DFT results

[r²SCAN+SOC] Hf5TaAg2 (P-4m2) (remark: doubtful: it includes the strain energy of another functional's geometry): heat of formation = 0.10 eV atom⁻¹
[MS-B86bl] BaSn2O3 (Imma) (remark: doubtful: it includes the strain energy of another functional's geometry): heat of formation = -1.72 eV atom⁻¹
[LDA] MgGa5O8 (F-43m) (remark: doubtful: it includes the strain energy of another functional's geometry): heat of formation = -2.21 eV atom⁻¹
[revTPSS] Ag2In2GeO6 (C2/m) (remark: doubtful: it includes the strain energy of another functional's geometry): heat of formation = -1.14 eV atom⁻¹
[LDA] Y2TaNbN4O2 (C2) (remark: doubtful: it includes the strain energy of another functional's geometry): heat of formation = -2.26 eV atom⁻¹
[HSE06] InAlS2 (Pnma) (remark: doubtful: it includes the strain energy of another functional's geometry): heat of formation = -0.83 eV atom⁻¹
[MACE-MPA-0 (machine-learned potential)] L12 PuPd3: heat of formation = -0.64 eV atom⁻¹
[r²SCAN] Cu2LaSbO2SSe (Imm2): heat of formation = -1.53 eV atom⁻¹
[PET-MAD-S 1.6 (machine-learned potential)] Pd5BiSe2 (I4/mmm) (remark: doubtful: it includes the strain energy of another functional's geometry): heat of formation = -0.26 eV atom⁻¹
[HSE06] Rb2VCl3F (Immm) (remark: not the ground state): heat of formation = -2.27 eV atom⁻¹
[HSE06] Ti4Bi3Sb (R3): heat of formation = -0.27 eV atom⁻¹
[WC] CaMg4NbO6 (C2/m) (remark: doubtful: it includes the strain energy of another functional's geometry): heat of formation = -2.49 eV atom⁻¹
[r²SCAN+rVV10] CoSBr (C2/m), nanosheet, 1 layer: heat of formation = -0.57 eV atom⁻¹
[SCAN] Sn2SiGeS4Se4 (P1) (remark: doubtful: it includes the strain energy of another functional's geometry): heat of formation = -0.32 eV atom⁻¹
[PBEsol] NiAu2Zn3 (P4/mmm): heat of formation = -0.23 eV atom⁻¹
[r²SCAN] Nb2Rh3Zn (P4/mmm): heat of formation = -0.48 eV atom⁻¹
[HSE06] IrRh5Pt2Al8 (Fmmm): heat of formation = -1.26 eV atom⁻¹
[rev-vdW-DF2] In8Se7S (R3m): heat of formation = -0.49 eV atom⁻¹
[WC] LaPd2Ga (R-3m) (remark: doubtful: it includes the strain energy of another functional's geometry): heat of formation = -0.82 eV atom⁻¹
[HSE06] Mn3SiC (I4/mcm) (remark: doubtful): heat of formation = 0.25 eV atom⁻¹
[LDA] BiAs3Se6 (P21/m) (remark: doubtful: it includes the strain energy of another functional's geometry): heat of formation = -0.16 eV atom⁻¹
[LDA] Y3MnAl3Ge2 (P-62m): heat of formation = -0.69 eV atom⁻¹
[r²SCAN] Rh5Si3 (Pbam): heat of formation = -0.77 eV atom⁻¹
[r²SCAN] Ti4VGe3 (I4/mcm): heat of formation = -0.70 eV atom⁻¹